formula & symmetry & system & functional & remark & result & experimental value \\
\hline
Pt7ScGe2 & I4/mmm & - & DFT (r2SCAN) & - & heat of formation -0.7 eV/atom & - \\
Mo2W5Ta5 & C2/m & - & DFT (r2SCAN) & - & plasma energy ħω_p (r2SCAN) 6.05 eV; electrical resistivity of a square nanowire 8 nm wide at room temperature (r2SCAN) 17.7 μΩ cm; ρph(77 K) from Ziman's resistivity formula 1.17 μΩ cm; τ_Drude (300 K, r2SCAN) 16.4 fs; r2SCAN phonon-limited TCR at room temperature 0.366 % per K; resistivity anisotropy ρ_max/ρ_min (r2SCAN) 1.26 & - \\
KBiCu2S3 & P-1 & - & the Bethe-Salpeter equation for an X-ray absorption spectrum (on r2SCAN's bands) & at one of S's 6 sites & X-ray absorption cross section at the first maximum of the sulfur K edge from the Bethe–Salpeter equation 0.21 Mb & - \\
Nb3Se5Br7 & P21/m & - & r2SCAN+rVV10 & - & heat of formation -0.9 eV/atom & - \\
Cu3K3As2 & R-3m & - & DFT (r2SCAN) & - & volumetric mass density 3.89 g/cm3; energy relative to the most stable decomposition products -18 meV per atom; cohesion energy 2.89 eV/atom & - \\
Ni9Fe2Sb & P-3m1 & double counting: fixed, bands: r2scan, kelvin: 600 & r2SCAN+DMFT at 600 K with a fixed double counting & - & relative change in resistivity for a tenfold reduction in the assumed scattering rate 16 %; κe(600 K) from paramagnetic DMFT 14.4 W/m·K & - \\
Ti4Ca3SrO12 & Pm & - & hybrid DFT (HSE06) & - & heat of formation -3.3 eV/atom & - \\
trigonal BaSi2 & - & - & anisotropic Eliashberg theory in r2SCAN & - & Tc (anisotropic Eliashberg, r2SCAN, any SOC correction included) 0.1 K & - \\
NiMo12Si3 & Pmmm & - & r2SCAN, from the optical spectrum & - & plasma frequency ωp of the free electrons 3.73 eV & - \\
BiTl2Au & Cmcm & - & r2SCAN+rVV10 & - & heat of formation 0.0 eV/atom & - \\
Mg2CoTa2O8 & C2/c & - & DFT (r2SCAN) & - & heat of formation -2.8 eV/atom & - \\
Ba4PtO6 & R-3c & - & r2SCAN0, of the electrons alone, at long wavelengths & - & linear birefringence 0.043; refractive index 2.019 & - \\
TaMn3Ni12 & Im-3m & (211) surface & DFT (r2SCAN) & - & surface energy γ 2.6 J m-2 & - \\
Al5Si & P4/mmm & - & anisotropic Eliashberg theory in PBEsol & - & critical temperature within the anisotropic Migdal–Eliashberg formalism 9.4 K & - \\
Ti6Na2O13 & C2/m & - & hybrid DFT (HSE06) & - & calculated Eg 4.7 eV & band gap 3.5 eV (powder) \\
Ca5Si2Sb & I4/mcm & - & DFT-PBEsol & - & K0 44 GPa & - \\